First-principles data

Task: estimate the r2SCAN+U result for Mg2CoTa2O8 in C2/c, #15.
Answer: sizes of spin moments (with spin-orbit coupling, Co) 2.62 μB and net spin moment (with spin-orbit coupling) 3.00 μB per formula unit

Q: What does DFT (r2SCAN) give for WNiPd4 in C2/c, #15?
A: The sizes of spin moments (with spin-orbit coupling, Ni) is 0.00 μB and the net spin moment (with spin-orbit coupling) is 0.00 μB per formula unit.

Q: What does DFT (r2SCAN) give for Ta6MnGa in Pm-3, #200?
A: The sizes of spin moments (with spin-orbit coupling, Ta) is 0.19 μB, the sizes of spin moments (with spin-orbit coupling, Mn) is 2.99 μB and the net spin moment (with spin-orbit coupling) is 0.72 μB per formula unit.

Task: estimate the r2SCAN+rVV10 result for SrGdAuSe3 in Cmcm, #63.
Answer: sizes of spin moments (with spin-orbit coupling, Gd) 6.96 μB

Task: estimate the r2SCAN+U result for Fe2PaTiO6 in P1.
Answer: sizes of spin moments (with spin-orbit coupling, Fe) 3.37 μB, sizes of spin moments (with spin-orbit coupling, Ti) 0.66 μB and net spin moment (with spin-orbit coupling) 1.00 μB per formula unit

Q: What does DFT (r2SCAN) give for Ti6TaCo5 in Immm, #71?
A: The sizes of spin moments (with spin-orbit coupling, Ti) is 0.34 μB and the net spin moment (with spin-orbit coupling) is 2.79 μB per formula unit.

Q: What does DFT (r2SCAN) give for Li3Pa2ZrSe6 in C2/m, #12?
A: The sizes of spin moments (with spin-orbit coupling, Pa) is 1.23 μB and the sizes of spin moments (with spin-orbit coupling, Zr) is 0.53 μB.

Q: What does r2SCAN+U give for coffinite (uranium orthosilicate)?
A: The sizes of spin moments (with spin-orbit coupling, U) is 1.57 μB.

Task: estimate the r2SCAN+U result for Cs3NaPu2Br9 in P-3m1, #164.
Answer: sizes of spin moments (with spin-orbit coupling, Pu) 5.01 μB and net spin moment (with spin-orbit coupling) 10.72 μB per formula unit

Q: What does DFT (r2SCAN) give for Zr2TaAl2 in P4/mbm, #127?
A: The sizes of spin moments (with spin-orbit coupling, Ta) is 0.45 μB.

Task: estimate the r2SCAN+U result for langasite-type Ba3Fe3TaSi2O14.
Answer: sizes of spin moments (with spin-orbit coupling, Fe) 3.81 μB and net spin moment (with spin-orbit coupling) 5.00 μB per formula unit

Q: What does DFT (r2SCAN) give for Li3Bi2PuSe6 in C2/m?
A: The sizes of spin moments (with spin-orbit coupling, Pu) is 4.65 μB.

Task: estimate the DFT (r2SCAN) result for FePt5Cu4 in P4/mmm, #123.
Answer: sizes of spin moments (with spin-orbit coupling, Fe) 3.33 μB

Q: What does DFT (r2SCAN) give for V4CrIr5 in P4/mmm, #123?
A: The sizes of spin moments (with spin-orbit coupling, Cr) is 2.67 μB.

Q: What does r2SCAN+U give for MgMnIrO6 in P-31c, #163?
A: The sizes of spin moments (with spin-orbit coupling, Mn) is 2.63 μB, the sizes of spin moments (with spin-orbit coupling, Ir) is 0.71 μB and the sizes of spin moments (with spin-orbit coupling, O) is 0.14 μB.

Task: estimate the DFT (r2SCAN) result for Rh6PtSn in C2/m, #12.
Answer: sizes of spin moments (with spin-orbit coupling, Rh) 0.15 μB and net spin moment (with spin-orbit coupling) 0.98 μB per formula unit

Q: What does DFT (r2SCAN) give for NaMnHfS3 in P21/m?
A: The sizes of spin moments (with spin-orbit coupling, Mn) is 3.61 μB and the sizes of spin moments (with spin-orbit coupling, Hf) is 0.22 μB.

Task: estimate the r2SCAN+U result for NiMn2SnO6 in P1, #1.
Answer: sizes of spin moments (with spin-orbit coupling, Ni) 1.69 μB, sizes of spin moments (with spin-orbit coupling, Mn) 3.39 μB and net spin moment (with spin-orbit coupling) 6.00 μB per formula unit

Task: estimate the r2SCAN+U result for Tl3Mg2VF9 in P-3m1, #164.
Answer: sizes of spin moments (with spin-orbit coupling, V) 2.30 μB and net spin moment (with spin-orbit coupling) 3.00 μB per formula unit

Task: estimate the r2SCAN+rVV10 result for RbAg2ReCl8 in P-1.
Answer: sizes of spin moments (with spin-orbit coupling, Re) 1.57 μB and net spin moment (with spin-orbit coupling) 1.95 μB per formula unit

Task: estimate the DFT (r2SCAN) result for Ni3Pt5 in P4/mmm.
Answer: sizes of spin moments (with spin-orbit coupling, Ni) 1.01 μB, sizes of spin moments (with spin-orbit coupling, Pt) 0.34 μB and net spin moment (with spin-orbit coupling) 4.51 μB per formula unit

Q: What does DFT (r2SCAN) give for CdAm6Si2S14 in P3, #143?
A: The sizes of spin moments (with spin-orbit coupling, Am) is 5.72 μB and the net spin moment (with spin-orbit coupling) is 35.04 μB per formula unit.

Q: What does DFT (r2SCAN) give for EuOs2P2 in I4/mmm?
A: The sizes of spin moments (with spin-orbit coupling, Eu) is 6.76 μB and the net spin moment (with spin-orbit coupling) is 6.83 μB per formula unit.

Q: What does DFT (r2SCAN) give for Ta6FeAs2 in P-62m, #189?
A: The sizes of spin moments (with spin-orbit coupling, Fe) is 0.44 μB.

Q: What does DFT (r2SCAN) give for Mn5Pd6Sn in P2/m, #10?
A: The sizes of spin moments (with spin-orbit coupling, Mn) is 4.16 μB.

Task: estimate the DFT (r2SCAN) result for FeNi5Pt2 in Pbam, #55.
Answer: sizes of spin moments (with spin-orbit coupling, Fe) 3.29 μB, sizes of spin moments (with spin-orbit coupling, Ni) 0.89 μB, sizes of spin moments (with spin-orbit coupling, Pt) 0.38 μB and net spin moment (with spin-orbit coupling) 8.03 μB per formula unit

Task: estimate the r2SCAN+rVV10 result for HfV2Se6 in C2/m, #12.
Answer: sizes of spin moments (with spin-orbit coupling, V) 1.29 μB and net spin moment (with spin-orbit coupling) 2.31 μB per formula unit

Task: estimate the DFT (r2SCAN) result for KIrTeO6 in Imma, #74.
Answer: sizes of spin moments (with spin-orbit coupling, Ir) 0.60 μB

Task: estimate the r2SCAN+U result for Rb5UF9 in Cmc21.
Answer: sizes of spin moments (with spin-orbit coupling, U) 1.60 μB and net spin moment (with spin-orbit coupling) 1.90 μB per formula unit

Q: What does r2SCAN+rVV10 give for NpI2Br2 in P2/m, #10?
A: The sizes of spin moments (with spin-orbit coupling, Np) is 2.97 μB.

Q: What does r2SCAN+rVV10 give for RbKPu2Cl8 in P2/m, #10?
A: The sizes of spin moments (with spin-orbit coupling, Pu) is 4.51 μB.

Q: What does r2SCAN+U give for BiFePtO6 in P-31c, #163?
A: The sizes of spin moments (with spin-orbit coupling, Fe) is 3.90 μB.